Computed values

According to EAM (force field), CoCu2 (space group Fm-3m) has a volume per atom of 14.2 Å³ per atom.
According to GGA-PBEsol, Ni2Co3RuSi4 (space group P2/m) has a volume per atom of 11.8 Å³ per atom.
According to HSE, hexagonal TiHf5Zr3 (space group P-62m) has a volume per atom of 21.9 Å³ per atom.
At the GAM level, cubic NiAgAl2 (space group Fm-3m) shows a volume per atom of 14.3 Å³ per atom.